Calculated properties

According to r²SCAN, a neutral Cd vacancy (site 6 of 6) in Cd6SSe4Te (P3m1) (36-atom cell) (remark: doubtful: the moment doesn't fit the electron count, so bands are partly filled on this k-mesh) has a total magnetization of the cell of 1.556 μ_B and a largest atomic spin magnetic moment of 0.224 μ_B.

At the GGA-PBEsol level, Zn substituting for In (site 2 of 2) in In2AlGaO6 (R3) (25% Zn) (remark: doubtful) shows a total magnetization of the cell of 0.969 μ_B.

At the r²SCAN+rVV10 level, Pb at the In position (site 3 of 3) in ordered In0.5Al0.5N (P3m1) (1 out of 9) shows a total magnetization of the cell of 0.960 μ_B and a largest atomic spin magnetic moment of 0.253 μ_B.

According to LDA, a neutral Mg vacancy (site 1 of 2) in ordered Mg0.75Zn0.25O (P-6m2) (simulation box of 32 atoms) (remark: doubtful: the moment doesn't fit the electron count, so bands are partly filled on this k-mesh) has a total magnetization of the cell of 1.565 μ_B and a largest atomic spin magnetic moment of 0.176 μ_B.

At the rVV10 level, F at the O position (site 3 of 3) in chromic anhydride (CrO3) (Ama2) (1 out of 24) shows a total magnetization of the cell of 1 μ_B and a largest atomic spin magnetic moment of 0.287 μ_B.

At the PBE0 level, As at the C position in 2H-carborundum (1 out of 24) (remark: doubtful) shows a total magnetization of the cell of 0.000 μ_B and a largest atomic spin magnetic moment of 0.000 μ_B.

According to PBE+D3(BJ), a neutral Nb vacancy in NbOI2 (P1) (32-atom cell) has a total magnetization of the cell of 1 μ_B and a largest atomic spin magnetic moment of 0.186 μ_B.

At the GGA-PBEsol level, a neutral Ga vacancy (next to 1 Ga and 3 S) in a sheet of ordered GaSe0.5S0.5 (simulation box of 36 atoms) (remark: doubtful) shows a total magnetization of the cell of 0.494 μ_B and a largest atomic spin magnetic moment of 0.020 μ_B.

At the GGA-PBEsol level, vanadium at the Ti position in TiSi2O6 (C2) (1 out of 4) shows a total magnetization of the cell of 1 μ_B and a largest atomic spin magnetic moment of 0.884 μ_B.

According to LDA, Si at the N position (site 2 of 2) in boron nitride (BN) (P-6m2) (1 out of 18) has a total magnetization of the cell of 1 μ_B and a largest atomic spin magnetic moment of 0.684 μ_B.

At the PBE+D3(BJ) level, Sb at the Te position in ordered GaTe0.25Se0.25S0.5 (P3m1) (1 out of 4) (remark: doubtful: the moment doesn't fit the electron count, so bands are partly filled on this k-mesh) shows a total magnetization of the cell of 0.556 μ_B and a largest atomic spin magnetic moment of 0.099 μ_B.

At the mBJ level, a neutral Ge vacancy in Si2GeN4 (P21/m) (simulation box of 28 atoms) shows a total magnetization of the cell of 4 μ_B and a largest atomic spin magnetic moment of 0.617 μ_B.

According to GGA-PBEsol, Cd at the Al position in rhombohedral BiAlO3 (R3c) (1 out of 8) has a total magnetization of the cell of 0.997 μ_B and a largest atomic spin magnetic moment of 0.158 μ_B.

According to HSE, a neutral In vacancy in ordered InSb0.75P0.25 (P-43m) (simulation box of 32 atoms) (remark: doubtful) has a total magnetization of the cell of 3.002 μ_B and a largest atomic spin magnetic moment of 0.228 μ_B.

At the GGA-PBEsol level, a neutral Al vacancy (site 3 of 3) in ordered ZnIn0.5Al1.5O4 (P1) (simulation box of 28 atoms) shows a total magnetization of the cell of 2.999 μ_B and a largest atomic spin magnetic moment of 0.447 μ_B.

At the RPBE level, Hg substituting for La in AuLaO2 (P63/mmc) (1 in 8) (remark: doubtful: a missing or small moment may come from starting with too little spin, or none) shows a total magnetization of the cell of 0.000 μ_B and a largest atomic spin magnetic moment of 0.000 μ_B.

At the r²SCAN level, a neutral Cd vacancy (site 2 of 3) in Cd3Be3S5Se (P3m1) (simulation box of 36 atoms) (remark: doubtful: the moment doesn't fit the electron count, so bands are partly filled on this k-mesh) shows a total magnetization of the cell of 0.956 μ_B and a largest atomic spin magnetic moment of 0.232 μ_B.

At the GGA-PBE level, Bi at the Ti position in cubic strontium titanium trioxide (Pm-3m) (1 out of 8) (remark: doubtful) shows a total magnetization of the cell of 0.407 μ_B and a largest atomic spin magnetic moment of 0.056 μ_B.

According to GGA-PBE, N at the O position in anatase titanium(IV) oxide (1 out of 20) has a total magnetization of the cell of 1 μ_B and a largest atomic spin magnetic moment of 0.475 μ_B.

At the mBJ level, Bi substituting for Si (site 1 of 2) in GeSi5N8 (I-4) (1 in 10) shows a total magnetization of the cell of 1 μ_B and a largest atomic spin magnetic moment of 0.180 μ_B.

At the PBEsol+U level, a neutral N vacancy in Li2MnN2 (P-3m1) (simulation box of 45 atoms) shows a total magnetization of the cell of 28 μ_B and a largest atomic spin magnetic moment of 3.563 μ_B.

According to GGA-PBEsol, B at the C position in Na2PdC2 (P-3m1) (ε_biaxial = -2%, strain plane (0001) in the ordered-cell basis, doping level 1/12) has a total magnetization of the cell of 0.999 μ_B and a largest atomic spin magnetic moment of 0.243 μ_B.

At the r²SCAN+rVV10 level, a neutral S-on-Pb antisite in galena (PbS) (Fm-3m) (32-atom cell) (remark: doubtful) shows a total magnetization of the cell of 2 μ_B.

According to WC, Hg at the Li position in rock-salt lithium hydride (1 out of 27) has a total magnetization of the cell of 0.911 μ_B and a largest atomic spin magnetic moment of 0.213 μ_B.